Calculated properties

Crystal & Symmetry & observed & Functional & Result \\
\hline
LiGdF4 & I41/a & - & r²SCAN+rVV10 & cohesive energy 5.61 eV per atom \\
CZTSe & I$\bar{4}$2m & Cu2ZnSnSe4 (I-4): formation enthalpy -391.91 kJ/mol (298 K, calorimetry from elements) & OFR2 & energy of formation -0.4 eV per atom \\
rock-salt rubidium iodide & - & electronic permittivity 2.714 (at 589 nm, at sodium D line, not extrapolated to infinite wavelength) & DFT (r2SCAN) & electronic permittivity 2.64 \\
NH6AsO4 & I-42d & formation enthalpy -1059.8 kJ/mol (single crystal, 298.15 K) & BLYP & energy of formation -0.8 eV per atom \\